Calculations on PtGeSi (Imm2, orthorhombic) with HSE06 yield a near-Fermi-level density of states (DOS, window half-width ≈ 0.2 eV) of 0.340 states/eV per atom and an average band velocity magnitude at EF of 9.767 10⁵ m/s.
Calculations on V2Ni (Fmmm) with r²SCAN yield a near-Fermi-level density of states (DOS, window half-width ≈ 0.2 eV) of 0.969 states/eV per atom and an average band velocity magnitude at EF of 3.415 10⁵ m/s.
With LDA, we obtain for TiSSe (P3m1, trigonal) a near-Fermi-level density of states (DOS, window half-width ≈ 0.2 eV) of 0.288 states/eV per atom.
With rMS-RPBEl, we obtain for AuCa2 (Cmce, orthorhombic) a near-Fermi-level density of states (DOS, window half-width ≈ 0.2 eV) of 0.761 states/eV per atom.
Calculations on RhPt (P4/mmm) with MS-PBEl yield a near-Fermi-level density of states (DOS, window half-width ≈ 0.2 eV) of 1.623 states/eV per atom and an average band velocity magnitude at EF of 4.086 10⁵ m/s.
Calculations on WVZr (P4/nmm, tetragonal) (on the lattice of TiVW) with BLYP yield a near-Fermi-level density of states (DOS, window half-width ≈ 0.2 eV) of 1.125 states/eV per atom.
Calculations on Ga6Ba (P4/mmm, tetragonal) with optPBE-vdW yield a near-Fermi-level density of states (DOS, window half-width ≈ 0.2 eV) of 0.421 states/eV per atom.
Calculations on AgV3 (Cmmm, orthorhombic) (on the lattice of Mo3Ag) with LDA yield a near-Fermi-level density of states (DOS, window half-width ≈ 0.2 eV) of 1.212 states/eV per atom and an average band velocity magnitude at EF of 2.524 10⁵ m/s.